First-principles data

Q: What does r²SCAN give for Sr2Cu3O4Br2 [I4/mmm]?
A: The elastic constant C11 is 200 GPa, the elastic constant C12 is 83.2 GPa, the elastic constant C13 is 27.2 GPa, the elastic constant C33 is 48.0 GPa, the elastic constant C44 is 16.2 GPa and the elastic constant C66 is 44.6 GPa.